amorphous Ga-Zn mixed oxide with a molar Ga-to-Zn ratio of 1:1, Ga atom (with a share of the trapped electrons; neighbours O at 1.86 and 1.94 Å; H at 1.59 Å; nearest metal Zn at 2.39 Å; 1.39 Å from the defect) at an O vacancy with one H 2.4 Å away (charge -1; as H on metal; the missing O was bonded to 1 Ga and 2 Zn; the metals nearest to the vacant site are Ga at 1.4 Å, Zn at 1.6 Å, Zn at 1.7 Å, Ga at 3.3 Å and Ga at 3.4 Å) by r2SCAN (remark: not checked against measurements; a learned potential made the glass; metals trap two of the electrons; without the cell's charged background, about 0.2 eV higher per unit of positive charge; with the core hole its sign may differ) -> initial-state Ga 1s binding-energy shift (relative to its element's mean in the defect-free film) 0.38 eV, initial-state Ga 1s binding-energy shift (relative to the same atom without the defect) 0.20 eV
amorphous Ga-Zn mixed oxide with a molar Ga-to-Zn ratio of 2:1, Ga atom (bonded to 4 O; 3.37 Å from the defect) at interstitial H (charge +1; as a hydroxyl; nearest metals Ga at 2.4 Å, Ga at 2.6 Å, Zn at 2.6 Å, Ga at 2.6 Å and Zn at 3.2 Å) by r2SCAN (remark: not checked against measurements; a learned potential made the glass; without the cell's charged background, about 0.2 eV higher per unit of positive charge; with the core hole its sign may differ) -> initial-state Ga 1s binding-energy shift (relative to its element's mean in the defect-free film) 0.20 eV, initial-state Ga 1s binding-energy shift (relative to the same atom without the defect) 0.01 eV